| Crystal | Symmetry | Method | Result |
|---|---|---|---|
| Y$_{3}$Ge$_{3}$Si$_{2}$ | P-62m | DFT-r2SCAN | density 5.38 g/cm³; energy above competing phases 10 meV/atom; cohesive energy 4.91 eV/atom; states at Fermi level 0.48 per eV per atom |
| GdPd2Al3 | P6/mmm | DFT-r2SCAN | density 7.08 g/cm³; energy above competing phases -37 meV/atom; cohesive energy 4.71 eV/atom; states at Fermi level 0.39 per eV per atom |
| InNa$_{3}$O$_{3}$ | P-1 | DFT-r2SCAN | density 3.62 g/cm³; energy above competing phases 57 meV/atom; cohesive energy 3.62 eV/atom |
| LuWO4 | P-1 | r2SCAN+U | density 9.46 g/cm³; energy above competing phases 103 meV/atom |